Computed values

Formula & Space group & System & Theory & Remark & Result \\
\hline
Li2PtH6 & Fm-3m & - & r²SCAN & - & volume 8.3 Å³ per atom \\
RuCoNi & Pmm2 & - & r²SCAN & - & density of states within about 0.4 eV of the Fermi level 1.068 states/eV per atom; spin polarisation near the Fermi level -37.98 %; largest spin moment on one atom 1.966 μB \\
MgBeSn2As4 & I-4 & - & MACE-MPA-0 (machine-learned potential) & - & bulk modulus 59 GPa \\
AcLaS$_4$ & - & (010) surface slab, ca. 8 Å thick, in the ordered crystal's own setting, outermost Ac sites occupied by Y & HSE & - & ionization potential 5.17 eV \\
perovskite MnTiO$_3$ & - & (001)-oriented surface, t$_{film}$ = 10.2 Å & GGA-PBEsol & not the ground state & ionization potential 4.80 eV \\
tetragonal BaO2 & I4/mmm & - & HSE & - & theoretical widest gap near the Fermi level 3.723 eV; theoretical gap between filled and empty levels 3.723 eV \\
Ba2Ag4SbAs3 & C222 & Ge substituting for As (5-fold site), 1 in 9 & SevenNet-0 (machine-learned potential) & - & substitution energy 0.47 eV \\
Hf$_3$S & I-4 & - & HSE & - & volume 18.9 Å³ per atom \\
Ta$_6$WC$_7$ & C2/m & neutral tungsten on the tantalum site (site 1 of 3), periodic cell with 56 atoms & r²SCAN & - & density of states within about 0.4 eV of the Fermi level 0.324 states/eV per atom \\
CrIr$_3$ & Pm-3m & - & rMS-RPBEl & doubtful: it includes the strain energy of another functional's geometry & formation energy -0.23 eV per atom \\
Sr$_3$CoC$_3$N$_3$ & P6$_3$/m & (0001)-oriented surface, t$_{film}$ = 10.7 Å & N12-SX & doubtful: it includes the strain energy of another functional's geometry & surface energy 0.64 J/m² \\
HfNi$_4$ & I4/m & - & r2SCAN+rVV10 & - & density of states within about 0.4 eV of the Fermi level 1.079 states/eV per atom \\
CoPtCu2 & P4mm & (110) surface, 7.5 Å film & HSE & - & density of states within about 0.2 eV of the Fermi level 0.356 states/eV per atom; spin polarisation near the Fermi level -35.18 %; largest spin moment on one atom 2.338 μB \\
BaAgSn & P4/nmm & neutral Ag-on-Sn antisite, 24-atom cell & HSE & - & density of states within about 0.4 eV of the Fermi level 0.451 states/eV per atom \\
WSSe & P-6m2 & bismuth-for-selenium substitution, Bi doping level: 12.5% & mBEEF & doubtful: the moment doesn't fit the electron count, so bands are partly filled on this k-mesh & theoretical gap between filled and empty levels 0.000 eV \\
NbMoCo$_4$ & P-6m2 & zinc-for-cobalt substitution (site 2 of 3), 1-in-24 replacement & PBEsol+DMFT & - & largest lasting moment of a d shell in the paramagnet 0.442 μB; largest instantaneous moment of a d shell 1.822 μB \\
Al$_2$InGaN$_4$ & I-4 & - & r²SCAN & - & density 5.182 g/cm³; mean distance to the nearest neighbour 1.932 Å; lattice constant a 4.569 Å; lattice constant c 9.041 Å; mean distance from In to its 4 nearest neighbours 2.137 Å; mean distance from Al to its 4 nearest neighbours 1.896 Å \\
Co5Al & P-62m & - & SevenNet-0 (machine-learned potential) & - & volume 11.2 Å³ per atom \\
EuCd$_2$Sb$_2$ & P-3m1 & (0001)-oriented surface, t$_{film}$ = 14.9 Å & r²SCAN & - & surface energy 0.40 J/m² \\
BaMgS2 & Pnma & (100) surface, 14.3 Å film & r2SCAN+SOC & - & ionization potential 5.13 eV \\
Cu$_2$GaAsSe$_4$ & I-42m & (100)-oriented surface, t$_{film}$ = 8.5 Å & HSE & doubtful: it includes the strain energy of another functional's geometry & surface energy 0.47 J/m² \\
Fr$_2$ZnCdSbAs & Cm & - & PET-MAD-S 1.6 (machine-learned potential) & - & volume 37.2 Å³ per atom \\
full-Heusler MnCo$_2$Si & - & scandium-for-cobalt substitution, 1-in-16 replacement & r²SCAN & - & lattice constant a 5.647 Å; mean distance from the doped site to its 8 nearest neighbours 2.564 Å; change in volume per atom 3.422 % \\
Fe3B & Pnma & (010) surface, 16.3 Å film & r²SCAN & doubtful & work function 3.63 eV \\
MnPbTeO$_6$ & P312 & (11-20)-oriented surface, t$_{film}$ = 5.1 Å & r2SCAN+rVV10 & not the ground state & ionization potential 6.66 eV \\
Sr$_4$Hf$_3$TiO$_{11}$ & Pm & - & PBEsol+DMFT & - & largest lasting moment of a d shell in the paramagnet 0.323 μB; largest instantaneous moment of a d shell 1.269 μB; mass enhancement of the quasiparticles 1.318 \\
Ga$_4$Al$_2$P$_4$SbAs & Cmmm & - & r2SCAN-L & doubtful: the cell and its end members may not have kept one structure & energy of mixing from Ga2AlP2As and Ga2AlP2Sb in the I4/mmm structure 9.656 meV/atom \\
SnGe$_3$ & C2/m & - & r2SCANh & - & theoretical widest gap near the Fermi level 0.238 eV; theoretical gap between filled and empty levels 0.238 eV \\
Hf2CBi & P63/mmc & (11-20) surface, 8.5 Å film & HSE12s & - & work function 4.14 eV \\
MgAuP & P3m1 & (11-20)-oriented surface, t$_{film}$ = 8.2 Å & HSE & - & theoretical band gap 0.66 eV \\
Zr$_{12}$V$_{11}$BiC$_4$ & R3m & - & optB88-vdW & - & density of states within about 0.4 eV of the Fermi level 1.206 states/eV per atom \\
MoBiO4 & Pnc2 & neutral Bi-on-Mo antisite, 24-atom cell & HSE & - & density of states within about 0.4 eV of the Fermi level 0.097 states/eV per atom; spin polarisation near the Fermi level 88.37 %; net spin moment of the cell 1 μB; largest spin moment on one atom 0.259 μB \\